Calculated properties

crystal & symmetry & functional & result \\
\hline
HfZrSn$_2$O$_8$ & No. 6 & SevenNet-l3i5 (machine-learned potential) & Hill-averaged shear modulus G$_H$ 47.92 GPa; aggregate Young's modulus Y (VRH) 127.9 GPa; Poisson's ratio ν$_H$ in the Hill approximation 0.335; polycrystalline longitudinal sound velocity 5.168 km s⁻¹; S-wave velocity of the polycrystalline material 2.577 km s⁻¹; θ$_D$^el 374.2 K \\
Hg$_4$SSe$_2$Te & No. 5 & Stillinger-Weber (force field) & Hill-averaged shear modulus G$_H$ 18.37 GPa; aggregate Young's modulus Y (VRH) 49.35 GPa; max. Γ phonon freq. (computed cell) 332.2 cm^-1; ΔE vs. P$\bar{4}$m2 order -0.289 meV atom⁻¹; Poisson's ratio ν$_H$ in the Hill approximation 0.343; polycrystalline longitudinal sound velocity 3.079 km s⁻¹ \\